DFT results

O occupying an interstitial site at an asymmetric Σ = 75 grain boundary (52.2°, boundary planes (3 -4 0) and (2 -11 10)) in CsCl-type NiAl, site ranked 73 of 141 by stability with a machine-learned interatomic potential (1 = most stable), 0.81 solute atoms/nm²
functional: DFT (r2SCAN)
remark: not checked against measurements; counted from an added atom in the bulk, though it's lower there on a host's site; it moved off that site as it relaxed; may depend on the cell's size
segregation energy from an interstitial site in bulk NiAl (negative if bound): -1.55 eV